Relaxed structures from a DFT study of these cases:
- N on O's site with added H near the interface of amorphous Al2O3 on amorphous InGa3Zn2O8
- N on O's site near the interface of amorphous Al2O3 on amorphous InGa3Zn2O8

They can include metastable forms and reference structures, such as a clean host or a free molecule. Learned potentials proposed many of the starting structures, and made any amorphous part.

A periodic cell (Al52Ga30In10NO157Zn20, charge +3), relaxed in HSE06:
270
Lattice="11 0 0 0 11 0 0 0 25.3497" pbc="T T T"
Ga 8.54 4.104 0.132
In 2.503 3.597 0.158
Ga 5.31 5.106 0.348
Zn 3.88 0.577 0.643
O 9.122 5.686 0.891
O 7.633 9.144 0.852
O 6.201 6.668 1.065
Ga 3.122 7.314 1.069
Ga 9.436 9.145 1.053
Zn 8.204 1.169 1.169
O 5.788 3.246 1.162
O 3.64 5.529 1.151
O 1.372 7.862 1.163
O 9.008 2.952 1.508
In 0.098 6.191 1.501
Zn 0.025 2.736 1.609
Zn 1.265 10.45 1.858
O 9.479 10.813 1.863
O 3.192 10.543 1.966
O 2.852 3.013 2.085
O 9.824 7.857 2.339
O 6.737 0.782 2.371
O 4.142 8.032 2.441
Zn 8.266 6.581 2.485
O 0.785 1.22 2.601
O 0.108 4.409 2.644
Ga 5.962 2.424 2.827
Ga 5.585 6.99 2.894
Zn 3.712 4.517 3.04
In 7.176 9.945 3.179
Zn 9.011 3.73 3.345
O 5.457 5.253 3.399
O 7.067 7.928 3.365
Ga 3.77 9.645 3.428
Ga 10.24 0.388 3.51
Ga 2.421 1.829 3.491
O 0.442 9.868 3.713
O 0.96 6.753 3.776
O 4.492 2.209 3.93
Ga 10.779 8.131 3.896
O 8.383 5.419 4.035
O 9.705 2.014 4.218
O 7.153 2.983 4.151
Ga 0.941 4.812 4.24
O 5.349 10.063 4.335
O 2.963 0.295 4.505
O 8.647 10.717 4.62
O 1.562 2.916 4.726
O 2.783 5.154 4.698
O 3.179 8.702 4.964
Ga 7.96 1.569 5.149
In 6.584 4.979 5.162
Ga 4.692 0.908 5.304
Zn 2.427 6.965 5.327
O 9.741 7.963 5.343
Zn 1.754 10.006 5.295
O 10.839 4.791 5.694
Zn 9.418 6.068 5.686
O 5.395 7.04 5.673
Ga 5.073 8.82 5.827
Zn 10.607 2.875 5.884
O 6.429 0.849 6.04
In 2.866 3.655 6.235
In 8.917 9.51 6.432
O 8.771 2.434 6.558
O 3.708 1.82 6.671
O 5.309 4.139 6.655
O 6.906 9.012 6.748
O 0.618 10.144 6.79
O 7.9 5.628 6.856
O 1.622 7.323 7.109
O 4.564 10.067 7.166
O 1.02 2.566 7.319
Zn 6.531 7.003 7.302
Zn 1.416 0.692 7.549
O 3.541 5.105 7.638
N 4.988 5.048 7.67
Ga 6.385 10.572 7.686
Ga 0.612 8.605 7.889
O 9.791 8.412 8.01
O 8.343 10.94 8.073
In 7.801 2.203 8.28
Ga 4.188 1.655 8.404
Zn 2.746 6.653 8.502
O 5.948 1.231 8.655
Zn 8.461 5.213 8.679
O 2.914 0.362 8.858
Ga 0.167 2.732 8.945
O 9.52 3.469 9.107
O 4.061 7.925 9.053
Ga 3.904 9.746 9.08
O 10.941 0.875 9.211
O 7.316 7.199 9.177
Ga 5.347 4.4 9.444
O 7.09 3.852 9.518
Ga 9.01 7.88 9.563
O 1.091 9.029 9.621
O 5.769 9.891 9.632
Ga 9.358 0.001 9.714
O 4.118 2.989 9.685
O 1.359 3.767 9.889
O 9.673 6.21 9.982
In 5.715 7.827 10.331
Zn 1.389 10.911 10.298
O 8.127 1.263 10.413
O 1.942 6.477 10.431
Zn 6.272 0.521 10.583
O 4.986 5.768 10.612
O 9.164 9.394 10.631
Ga 2.722 3.031 10.904
In 0.204 5.218 10.888
O 3.154 9.72 10.982
In 8.569 3.197 11.08
Ga 1.919 8.304 11.206
O 2.244 1.402 11.497
Ga 3.401 5.922 11.489
O 10.477 3.321 11.816
O 10.899 10.965 11.807
O 5.291 1.04 12.128
O 3.161 4.257 12.199
Zn 3.659 0.029 12.34
O 8.164 4.768 12.325
O 6.242 7.816 12.295
Ga 10.015 9.432 12.438
O 3.163 7.407 12.534
O 0.529 8.197 12.547
Zn 7.779 6.585 12.582
Ga 1.02 0.961 12.86
O 0.421 5.391 12.983
O 8.649 8.312 13.132
Al 10.82 3.795 13.482
Ga 6.297 1.622 13.554
O 6.158 3.516 13.633
Ga 6.927 8.884 13.644
O 2.199 10.803 13.649
O 8.177 2.01 13.679
Zn 4.425 4.284 13.684
Al 0.669 6.892 13.801
Al 7.854 4.055 13.93
O 0.818 2.394 13.972
O 6.621 10.621 14.087
Al 3.547 7.398 14.265
O 9.915 10.368 14.261
O 4.682 6.082 14.476
O 9.511 3.953 14.652
O 7.635 5.763 14.738
O 2.086 6.516 14.843
Ga 9.258 1.017 14.867
O 10.45 7.284 14.981
O 3.502 9.019 15.007
O 6.331 7.979 15.174
O 3.429 3.72 15.348
O 5.568 1.624 15.356
Al 10.193 9.046 15.442
Al 2.263 10.381 15.36
Al 6.016 6.201 15.622
Al 8.938 6.617 15.737
Al 6.42 0.16 15.766
Al 1.2 2.36 15.795
Al 2.308 5.028 15.811
O 0.77 4.134 15.914
O 2.323 1.05 16.022
O 10.446 1.877 16.129
O 0.747 9.639 16.072
O 8.113 0.406 16.217
Al 4.841 3.039 16.214
O 8.731 8.398 16.201
Al 9.934 3.674 16.456
O 5.922 4.471 16.482
Al 4.237 9.079 16.633
O 5.789 9.876 16.728
Al 7.041 8.497 16.758
O 9.22 5.302 16.916
O 8.202 3.018 17.033
O 4.329 7.427 17.07
O 7.083 6.603 17.166
Al 7.499 4.637 17.343
O 2.999 10.146 17.287
O 2.586 5.321 17.519
Al 8.218 1.398 17.681
O 4.389 2.195 17.683
O 1.641 2.585 17.831
Al 1.207 9.615 17.835
Al 2.82 1.082 17.861
Al 3.056 6.92 18.14
O 1.635 7.953 18.252
O 6.697 0.79 18.38
O 10.472 3.539 18.365
Al 1.353 4.344 18.438
O 7.24 8.758 18.493
O 10.537 9.189 18.555
O 1.191 0.246 18.669
O 9.561 0.914 18.729
Al 0.145 1.854 18.682
O 0.345 5.753 18.847
Al 7.54 7.035 18.922
O 7.756 4.825 19.103
Al 9.671 5.116 19.145
Al 0 7.503 19.121
Al 5.253 1.693 19.165
O 9.239 6.912 19.236
Al 6.611 10.214 19.381
O 3.635 0.892 19.579
Al 9.676 10.324 19.568
O 3.675 6.849 19.776
O 5.046 9.384 19.779
O 6.2 6.555 19.968
O 6.053 3.047 20.132
O 2.221 4.274 20.081
O 0.787 1.951 20.392
Al 6.383 4.84 20.428
O 8.121 10.136 20.384
Al 1.286 0.229 20.637
O 5.865 0.57 20.64
Al 5.117 7.829 20.673
Al 4.105 10.555 20.724
Al 3.185 5.576 20.836
O 0.434 7.556 20.839
O 2.41 9.852 20.796
O 9.95 4.799 20.935
O 10.711 10.507 20.966
Al 1.662 3.123 21.31
Al 6.635 1.942 21.434
O 4.7 4.886 21.477
Al 2 8.185 21.64
Al 0.342 5.887 21.685
O 6.426 8.331 21.845
O 8.341 2.235 21.925
Al 7.742 9.4 21.948
O 7.376 4.934 21.97
O 2.099 6.294 21.983
O 3.854 8.111 21.993
O 3.171 2.602 22.137
Al 8.898 3.974 22.087
O 0.85 4.083 22.487
O 1.443 0.649 22.609
O 9.273 8.861 22.617
Al 10.686 9.971 22.627
O 4.288 10.895 22.585
Al 4.485 3.634 22.681
O 5.83 2.524 22.885
Al 3.084 1.079 23.049
O 7.311 10.862 22.978
O 1.048 8.892 23.06
O 10.518 6.163 23.253
Al 8.543 1.154 23.386
Al 6.852 5.814 23.414
O 10.105 0.385 23.645
Al 4.404 7.888 23.618
Al 9.531 7.499 23.729
Al 5.686 10.648 23.713
O 9.396 3.918 23.798
O 5.282 6.39 23.949
Al 0.085 4.438 24.006
O 7.844 7.105 24.107
Al 0.788 0.956 24.349
O 4.325 3.822 24.441
O 5.567 9.02 24.413
O 2.681 1.457 24.711
O 6.872 4.465 24.65
O 3.034 8.079 24.713
O 7.781 1.91 24.766
Al 6.058 2.571 24.772
Al 1.247 8.707 24.844
O 5.376 0.881 24.92
O 0.451 2.622 24.994
O 10.356 8.368 25.016
O 1.073 5.114 25.286
Al 6.745 7.959 25.286
O 1.032 10.436 25.304

A periodic cell (Al52Ga30In10O158Zn20), relaxed in r2SCAN:
270
Lattice="11 0 0 0 11 0 0 0 25.3497" pbc="T T T"
O 0.484 10.203 0.173
O 8.024 9.296 0.346
In 2.727 4.05 0.513
Ga 5.625 5.291 0.515
Zn 3.781 0.853 0.794
O 9.177 5.422 0.853
Ga 9.751 9.261 0.89
Zn 8.149 1.072 1.122
O 3.903 5.681 1.149
O 6.573 6.796 1.058
O 5.909 3.419 1.153
In 0.083 6.228 1.238
Ga 3.327 7.456 1.264
O 1.524 7.843 1.291
O 9.233 2.754 1.354
Zn 0.231 2.764 1.475
O 3.137 2.458 1.756
O 3.275 10.334 1.864
Zn 1.386 10.395 1.911
O 9.291 10.76 2.078
O 9.899 7.884 2.218
O 6.616 0.837 2.311
Zn 8.224 6.617 2.319
O 0.805 4.51 2.352
O 0.83 1.236 2.538
O 4.302 8.03 2.739
Ga 5.973 2.537 2.754
Zn 9.195 3.733 2.993
In 7.302 10.108 3.273
Ga 2.428 2.008 3.412
O 7.257 8.091 3.386
Ga 10.316 0.466 3.495
Ga 3.843 9.771 3.479
O 6.001 5.414 3.742
O 9.036 5.456 3.748
Ga 5.678 7.21 3.705
O 0.482 9.925 3.712
O 7.399 3.039 3.85
Ga 10.787 8.153 3.811
O 1.1 6.889 3.948
O 4.614 2.635 4.027
Ga 1.213 4.986 4.137
O 9.861 2.137 4.202
O 3.022 0.536 4.447
O 5.387 10.323 4.422
O 1.649 3.12 4.627
Zn 4.61 4.517 4.715
O 8.696 10.918 4.749
Ga 8.073 1.719 5.028
In 7.593 4.844 5.119
O 2.944 5.345 5.076
O 3.144 9.003 5.107
Ga 4.667 1.234 5.328
O 9.821 8.132 5.333
Zn 1.69 10.291 5.301
Zn 2.466 7.215 5.411
O 5.31 7.419 5.545
Zn 10.555 3.099 5.774
O 0.255 4.92 5.813
Ga 5.004 9.179 5.936
O 6.447 1.322 5.987
Zn 10.149 6.44 6.174
O 8.601 2.999 6.352
O 5.88 4.292 6.512
In 9.027 9.668 6.509
In 2.33 3.873 6.595
O 3.733 2.186 6.701
O 8.321 5.97 6.748
O 6.912 9.167 6.764
O 0.433 10.185 6.79
Zn 6.76 7.191 6.987
O 1.481 7.343 7.147
O 0.719 2.605 7.329
O 4.595 10.32 7.322
O 5.772 5.404 7.496
Zn 1.066 0.74 7.667
In 7.025 2.604 7.655
O 9.785 8.248 8.016
Ga 0.586 8.686 7.97
Ga 6.434 10.491 8.035
O 3.248 4.872 8.141
O 8.298 10.991 8.132
Ga 4.024 1.597 8.393
Zn 2.672 6.633 8.498
Zn 8.065 5.349 8.599
O 5.831 1.218 8.697
O 2.692 0.36 8.821
O 3.997 7.983 8.903
Ga 10.929 2.908 9.009
Ga 4.902 4.556 9.049
O 7.324 7.227 9.082
Ga 3.797 9.784 9.149
O 10.738 1.059 9.283
O 6.835 3.917 9.329
O 9.599 4.165 9.266
Ga 8.958 8.009 9.628
O 4.106 2.908 9.717
O 0.953 9.135 9.708
Ga 9.144 0.212 9.822
O 5.718 9.898 9.756
O 1.272 3.769 9.927
Zn 1.228 0.01 10.322
In 5.646 7.761 10.257
O 4.821 5.784 10.439
O 1.787 6.545 10.431
Zn 6.142 0.677 10.641
O 7.97 1.315 10.705
O 9.5 6.665 10.735
O 9.037 9.545 10.666
In 10.998 5.238 10.816
Ga 2.67 3.024 10.871
In 8.334 3.336 10.912
O 3.125 9.697 10.99
Ga 1.831 8.328 11.249
Ga 3.272 5.902 11.406
O 2.192 1.393 11.504
O 10.841 0.005 11.838
O 10.28 3.261 11.76
O 5.156 1.083 12.204
O 3.094 4.258 12.182
Zn 8.108 6.654 12.189
O 6.361 7.712 12.174
Zn 3.596 0.009 12.349
O 8.011 4.755 12.356
Ga 9.956 9.463 12.437
O 3.162 7.382 12.494
O 0.509 8.234 12.636
Ga 0.98 0.973 12.886
O 0.357 5.34 12.932
O 8.688 8.296 13.219
Al 10.716 3.748 13.378
Ga 6.255 1.587 13.579
Zn 4.36 4.234 13.629
Ga 6.902 8.741 13.606
O 2.128 10.744 13.621
O 6.075 3.47 13.729
O 8.1 1.999 13.819
Al 0.598 6.826 13.777
O 0.807 2.439 13.956
Al 7.793 4.022 13.958
O 6.581 10.501 14.042
Al 3.496 7.328 14.223
O 9.893 10.349 14.276
O 4.591 5.993 14.519
O 9.507 3.95 14.646
O 2.03 6.458 14.806
Ga 9.226 0.973 14.895
O 7.565 5.585 14.927
O 10.406 7.164 14.998
O 3.469 8.946 14.974
O 6.29 7.874 15.164
O 3.336 3.606 15.326
Al 2.212 10.297 15.32
O 5.512 1.504 15.368
Al 10.125 8.948 15.383
Al 6.398 0.041 15.714
Al 5.937 6.113 15.66
Al 1.221 2.346 15.775
Al 2.295 4.989 15.791
Al 8.907 6.506 15.757
O 2.276 0.964 15.978
O 0.757 4.11 16.028
O 0.707 9.518 16.02
O 10.45 1.829 16.113
O 8.075 0.307 16.222
Al 4.781 2.945 16.186
O 8.688 8.3 16.201
Al 9.913 3.614 16.441
O 5.801 4.389 16.555
Al 4.212 9.002 16.596
O 5.767 9.785 16.717
Al 7.003 8.397 16.767
O 8.154 2.942 16.997
O 9.203 5.229 16.988
O 4.323 7.361 17.073
O 7.011 6.531 17.218
O 2.966 10.059 17.247
Al 7.431 4.563 17.316
O 2.616 5.255 17.501
Al 8.152 1.321 17.67
O 4.336 2.083 17.655
Al 2.785 0.975 17.817
O 1.626 2.483 17.803
Al 1.16 9.501 17.775
Al 3.058 6.846 18.152
O 1.625 7.868 18.236
O 10.438 3.433 18.335
O 6.656 0.697 18.391
Al 1.333 4.26 18.354
O 7.23 8.687 18.51
O 10.493 9.077 18.499
O 1.152 0.131 18.597
Al 0.103 1.754 18.621
O 9.519 0.811 18.683
O 0.327 5.669 18.786
Al 7.501 6.949 18.957
Al 5.2 1.595 19.142
O 7.702 4.732 19.084
Al 9.636 5.025 19.064
Al 10.978 7.41 19.11
O 9.21 6.827 19.25
Al 6.584 10.124 19.413
Al 9.62 10.211 19.519
O 3.577 0.785 19.56
O 3.65 6.767 19.797
O 5.017 9.28 19.785
O 2.223 4.159 20.017
O 6.155 6.454 19.999
O 6.007 2.939 20.093
O 0.764 1.818 20.326
Al 6.344 4.721 20.417
O 8.099 10.083 20.41
Al 1.266 0.091 20.527
O 5.802 0.474 20.631
Al 5.112 7.749 20.718
Al 4.095 10.471 20.732
O 9.947 4.667 20.828
Al 3.165 5.459 20.825
O 0.437 7.458 20.82
O 2.405 9.734 20.777
O 10.698 10.366 20.874
Al 1.668 2.975 21.224
Al 6.593 1.844 21.417
O 4.633 4.717 21.489
Al 0.335 5.739 21.622
Al 2.002 8.07 21.662
O 6.477 8.269 21.818
O 8.303 2.158 21.858
O 7.372 4.848 21.92
Al 8.902 3.895 22.01
O 2.085 6.19 21.968
O 3.866 8.009 22.047
Al 7.769 9.372 22.012
O 3.077 2.352 22.157
O 0.863 3.97 22.36
O 1.267 0.419 22.547
Al 10.789 10.011 22.589
O 4.263 10.771 22.59
Al 4.362 3.451 22.697
O 9.346 8.883 22.675
O 5.801 2.457 22.847
O 7.254 10.869 22.974
Al 2.918 0.793 23.062
O 10.438 5.981 23.113
O 1.092 8.823 23.105
Al 8.494 1.157 23.38
Al 6.853 5.769 23.351
Al 9.609 7.393 23.63
O 10.039 0.367 23.651
O 9.465 3.694 23.688
Al 4.447 7.854 23.686
Al 5.64 10.666 23.79
Al 0.189 4.173 23.945
O 5.312 6.345 23.967
O 7.91 7.036 23.969
Al 0.675 0.827 24.433
O 4.266 3.617 24.445
O 5.642 8.997 24.416
O 6.903 4.439 24.576
O 2.46 0.77 24.713
O 7.719 1.94 24.764
Al 5.942 2.631 24.751
O 3.108 8.1 24.809
O 0.532 2.561 24.888
Al 1.295 8.543 24.896
O 5.296 0.928 24.957
O 10.541 7.889 25.037
O 1.165 5.137 25.063
Al 6.977 8.028 25.184
Ga 8.575 3.894 25.338
